[RPBE//r2SCAN+rVV10] Ru (0001), bare, diethyl sulfide adsorbed, 1.01 nm² cell (remark: not checked against measurements): molecular adsorption energy (negative if bound) = -0.81 eV
[LAK on r2SCAN geometries] In₂O₃ in the amorphous state, In atom (bonded to 6 O; 3.14 Å from the defect) at an O vacancy (charge +2; the missing O was bonded to 4 In; nearest metals In at 2.3 Å, In at 2.5 Å, In at 2.5 Å, In at 2.6 Å and In at 3.1 Å) (remark: such values missed their lab check, which had only other elements; a learned potential made the glass): quadrupole coupling C_Q of ¹¹⁵In = -228 MHz